compound & space group & system & expt. & functional & result \\
\hline
BCr$_{5}$ & #63 & - & - & r²SCAN & largest atom-resolved magnetic moment 2.21 Bohr magnetons; spontaneous magnetization 0.00 T; magnitude of the spin polarisation of the Fermi-level density of states 0.00 %; energetic preference for ferromagnetism over the lowest-lying alternative ordering -140 meV per magnetic atom \\
Co3ZrO5 & Cm & - & - & r2SCAN+U & net magnetic moment μ 0.00 μB/atom \\
BaI$_{6}$Ru & #2 & - & - & r²SCAN & atomic volume 44.9 Å^3/atom \\
BaSr3Ag4Bi4 & C2/m & (001) surface & - & r2SCAN+rVV10 & E$_{surf}$ 0.69 J/m2 \\
IK$_{3}$O$_{3}$Te(01$\bar{1}$1) & #143 & - & - & r²SCAN & E$_{surf}$ 0.13 J/m2 \\
AsNbS$_{5}$ & #2 & - & - & r2SCAN+rVV10 & theoretical VBM–CBM gap 0.61 eV \\
Co$_{4}$HNi$_{7}$Pd & #123 & double counting: fixed, bands: r2scan, kelvin: 600 & - & r2SCAN+DMFT at 600 K with a fixed double counting & DMFT magnetic-ion character of the band-edge states (lesser of the two edge values, 0 if there is no gap or a broad band defines it) 0.00 % \\
GaMgN$_{5}$Sc$_{2}$Zr & #156 & - & - & HSE06 & theoretical E$_{g}$ (direct) 2.65 eV; theoretical band-gap energy (incl. SOC) 1.82 eV \\
Ba$_{4}$Ir$_{2}$O$_{12}$Zr & #166 & - & - & r²SCAN & B$_{0}$ 116 GPa \\
CrGe$_{4}$V$_{3}$ & #146 & - & - & r²SCAN & atomic volume 14.3 Å^3/atom \\
CoNiTi$_{2}$(2 2 1) & #221 & - & - & r²SCAN & E$_{surf}$ 2.26 J/m2 \\
Ag2Co(SO4)F3 & P1 & - & - & r²SCAN & net magnetic moment μ 0.00 μB/atom \\
CuMnRbSe$_{2}$(1 1 6) & #119 & - & - & r²SCAN & E$_{surf}$ 0.44 J/m2 \\
FeBeSi & I4mm & - & FeBeSi (Γ): density 5.13 g/cm³ & r²SCAN & density ρ 5.40 g/cm3; decomposition energy (negative if stable) 17 meV atom⁻¹; atomisation energy per atom 4.63 eV per atom \\
CoNbO$_{4}$ & #109 & - & - & r2SCAN+U & shear modulus μ 111 GPa; elastic modulus 288 GPa \\
orthorhombic iridium monosilicide & - & wavelength: 633, thickness: 10 & - & r²SCAN & plasma energy (minimum over polarisation directions) 1.85 eV; E$_{p}$,mid/E$_{p}$,max of the three principal plasma energies 0.53; reflectance at 633 nm 36 %; −Re(ε)/Im(ε) at a wavelength of 633 nm 0.00; L* colour parameter 67; colour coordinate a* 1 \\